DFT results

Compound & Symmetry & Functional & Result \\
\hline
Ba4NiGa3 & Pmm2, No. 25 & r2SCAN & Ba 5d projected DOS at the Fermi level (states/eV per Ba atom) 0.83; Ni 3d projected DOS at the Fermi level (states/eV per Ni atom) 0.48; Ga 4s projected DOS at the Fermi level (states/eV per Ga atom) 0.015; Ga 4p projected DOS at the Fermi level (states/eV per Ga atom) 0.50 \\
TiV8Mo3 & P3m1, No. 156 & r2SCAN & Ti 3d projected DOS at the Fermi level (states/eV per Ti atom) 0.28; V 3d projected DOS at the Fermi level (states/eV per V atom) 0.58; Mo 4d projected DOS at the Fermi level (states/eV per Mo atom) 0.29 \\
Ba2Ag4Ga3Ge & P-4m2, No. 115 & r2SCAN & Ba 5d projected DOS at the Fermi level (states/eV per Ba atom) 0.71; Ag 4d projected DOS at the Fermi level (states/eV per Ag atom) 0.084; Ga 4s projected DOS at the Fermi level (states/eV per Ga atom) 0.061; Ga 4p projected DOS at the Fermi level (states/eV per Ga atom) 0.96; Ge 4s projected DOS at the Fermi level (states/eV per Ge atom) 0.037; Ge 4p projected DOS at the Fermi level (states/eV per Ge atom) 0.58 \\
SrPt4In & F-43m, No. 216 & r2SCAN & Sr 4d projected DOS at the Fermi level (states/eV per Sr atom) 0.092; Pt 5d projected DOS at the Fermi level (states/eV per Pt atom) 0.33; In 5s projected DOS at the Fermi level (states/eV per In atom) 0.067; In 5p projected DOS at the Fermi level (states/eV per In atom) 0.12 \\
Cr4AlC2P & P-6m2, No. 187 & r2SCAN & Cr 3d projected DOS at the Fermi level (states/eV per Cr atom) 0.86; Al 3p projected DOS at the Fermi level (states/eV per Al atom) 0.14; C 2p projected DOS at the Fermi level (states/eV per C atom) 0.12; P 3p projected DOS at the Fermi level (states/eV per P atom) 0.16 \\
Sr2Cu3InSn4 & P-4m2, No. 115 & r2SCAN & Sr 4d projected DOS at the Fermi level (states/eV per Sr atom) 0.26; Cu 3d projected DOS at the Fermi level (states/eV per Cu atom) 0.11; In 5s projected DOS at the Fermi level (states/eV per In atom) 0.033; In 5p projected DOS at the Fermi level (states/eV per In atom) 0.10; Sn 5s projected DOS at the Fermi level (states/eV per Sn atom) 0.042; Sn 5p projected DOS at the Fermi level (states/eV per Sn atom) 0.40 \\
Sc6Al2C & Fm-3m, No. 225 & r2SCAN & Sc 3d projected DOS at the Fermi level (states/eV per Sc atom) 1.13; Al 3p projected DOS at the Fermi level (states/eV per Al atom) 0.18; C 2p projected DOS at the Fermi level (states/eV per C atom) 0.072 \\
Sc2MgRh5Si2 & P4/mbm, No. 127 & r2SCAN & Sc 3d projected DOS at the Fermi level (states/eV per Sc atom) 0.33; Rh 4d projected DOS at the Fermi level (states/eV per Rh atom) 0.20; Si 3p projected DOS at the Fermi level (states/eV per Si atom) 0.13 \\
MgTi5Ir6 & Immm, No. 71 & r2SCAN & Ti 3d projected DOS at the Fermi level (states/eV per Ti atom) 1.16; Ir 5d projected DOS at the Fermi level (states/eV per Ir atom) 0.33 \\
La3Rh2Cu2Si4 & Immm, No. 71 & r2SCAN & La 5d projected DOS at the Fermi level (states/eV per La atom) 0.64; La 4f projected DOS at the Fermi level (states/eV per La atom) 0.098; Rh 4d projected DOS at the Fermi level (states/eV per Rh atom) 0.67; Cu 3d projected DOS at the Fermi level (states/eV per Cu atom) 0.14; Si 3p projected DOS at the Fermi level (states/eV per Si atom) 0.58 \\
CaPd7 & Fm-3m, No. 225 & r2SCAN & Ca 3d projected DOS at the Fermi level (states/eV per Ca atom) 0.067; Pd 4d projected DOS at the Fermi level (states/eV per Pd atom) 1.56 \\
LaMg3Ag2 & P6/mmm & r2SCAN & La 5d projected DOS at the Fermi level (states/eV per La atom) 1.66; La 4f projected DOS at the Fermi level (states/eV per La atom) 0.13; Ag 4d projected DOS at the Fermi level (states/eV per Ag atom) 0.032 \\